DFT results

Q: What does r2SCAN meta-GGA give for HfTa2Mn3 (I4/mmm) (56% unlike-species pairs, I4/mmm ordering) (remark: doubtful: it includes the strain energy of another functional's geometry)?
A: The relative energy E_rel (reference: P4/mmm ordering) is 4.613 meV/atom.

Q: What does GAM give for ScZr3Cu4 (I4/mmm) (50% unlike-species pairs, I4/mmm ordering) (remark: doubtful: it includes the strain energy of another functional's geometry)?
A: The relative energy E_rel (reference: P4/mmm ordering) is 11.29 meV/atom.

Q: What does BEEF-vdW give for Ti4FeCo3 (I4/mmm) (I4/mmm order with 42% unlike pairs) (remark: doubtful: it includes the strain energy of another functional's geometry)?
A: The relative energy E_rel (reference: P4/mmm ordering) is 0.267 meV/atom.

Q: What does r2SCAN meta-GGA give for MgZrGa6 (Cm) (remark: doubtful)?
A: The relative energy E_rel (reference: P4/mmm ordering) is -2.420 meV/atom.

Q: What does DFT-LDA give for Fe3AlSiGe (P4/nmm) (remark: doubtful: it includes the strain energy of another functional's geometry)?
A: The relative energy E_rel (reference: P4/mmm ordering) is -0.924 meV/atom.

Q: What does SevenNet-0 (machine-learned potential) give for Ir3CuAl4 (I4/mmm) (I4/mmm order with 42% unlike pairs)?
A: The relative energy E_rel (reference: P4/mmm ordering) is -6.334 meV/atom.

Task: estimate the r2SCAN meta-GGA result for ScAu6Zn (C2/m) (C2/m order) (remark: doubtful: it includes the strain energy of another functional's geometry).
Answer: relative energy E_rel (reference: P4/mmm ordering) 2.398 meV/atom

Task: estimate the PET-OMat-S (machine-learned potential) result for HfTa3Nb4 (Cmmm).
Answer: relative energy E_rel (reference: P4/mmm ordering) -2.125 meV/atom

Q: What does DFT-LDA give for Ti3Ru2Ir (I4/mmm) (67% unlike-species pairs, I4/mmm ordering) (remark: doubtful: it includes the strain energy of another functional's geometry)?
A: The relative energy E_rel (reference: P4/mmm ordering) is -5.074 meV/atom.

Task: estimate the r²SCAN+SOC result for HfZr6In (Amm2) (remark: doubtful: it includes the strain energy of another functional's geometry).
Answer: relative energy E_rel (reference: P4/mmm ordering) 8.469 meV/atom

Task: estimate the DFT (PBEsol) result for AuAgSn4 (R-3m) (remark: doubtful: the cells may differ in a second way, such as a distortion that only some of them made, so their differences needn't come from the stated change).
Answer: relative energy E_rel (reference: P4/mmm ordering) -2.833 meV/atom

Task: estimate the HSE06 hybrid DFT result for Hf3Ru2Ni (I4/mmm) (56% unlike-species pairs, I4/mmm ordering) (remark: doubtful: it includes the strain energy of another functional's geometry).
Answer: relative energy E_rel (reference: P4/mmm ordering) 2.909 meV/atom

Task: estimate the PET-MAD-S 1.6 (machine-learned potential) result for NbRu4Al3 (Cmmm).
Answer: relative energy E_rel (reference: P4/mmm ordering) 28.25 meV/atom

Task: estimate the TM result for Ca3PbSe4 (I4/mmm) (remark: doubtful: it includes the strain energy of another functional's geometry).
Answer: relative energy E_rel (reference: P4/mmm ordering) -0.546 meV/atom

Q: What does r2SCAN meta-GGA give for Ti3W2Rh (I4/mmm) (56% unlike-species pairs, I4/mmm ordering) (remark: doubtful)?
A: The relative energy E_rel (reference: P4/mmm ordering) is 3.624 meV/atom.

Task: estimate the BLYP result for MoTlOF2 (Imma) (Imma order) (remark: doubtful: it includes the strain energy of another functional's geometry).
Answer: relative energy E_rel (reference: P4/mmm ordering) -49.14 meV/atom

Task: estimate the optPBE-vdW result for Fe6PtPd (Cm) (remark: doubtful: it includes the strain energy of another functional's geometry).
Answer: relative energy E_rel (reference: P4/mmm ordering) 0.745 meV/atom

Q: What does OFR2 give for TaPt6Ga (Amm2) (remark: doubtful: it includes the strain energy of another functional's geometry)?
A: The relative energy E_rel (reference: P4/mmm ordering) is 7.627 meV/atom.

Q: What does DFT (PBEsol) give for ordered ScAs0.5Sb0.5 (Imma)?
A: The relative energy E_rel (reference: P4/mmm ordering) is -25.14 meV/atom.

Q: What does PET-MAD-S 1.6 (machine-learned potential) give for Y3ZnGa2 (I4/mmm) (I4/mmm order with 56% unlike pairs)?
A: The relative energy E_rel (reference: P4/mmm ordering) is -13.83 meV/atom.

Task: estimate the BEEF-vdW result for Mg4GaPb (Imma) (remark: doubtful: it includes the strain energy of another functional's geometry).
Answer: relative energy E_rel (reference: P4/mmm ordering) -0.641 meV/atom

Q: What does r2SCAN meta-GGA give for ordered Sr0.5Ca0.5Bi3 (Amm2) (remark: doubtful: it includes the strain energy of another functional's geometry)?
A: The relative energy E_rel (reference: P4/mmm ordering) is -0.409 meV/atom.

Q: What does MS-B86bl give for Cu6MgGe (Cmmm) (Cmmm-ordered) (remark: doubtful: it includes the strain energy of another functional's geometry)?
A: The relative energy E_rel (reference: P4/mmm ordering) is 7.437 meV/atom.

Task: estimate the HSE06 hybrid DFT result for Zr3RuZn2 (I4/mmm) (56% unlike-species pairs, I4/mmm ordering) (remark: doubtful: it includes the strain energy of another functional's geometry).
Answer: relative energy E_rel (reference: P4/mmm ordering) 32.50 meV/atom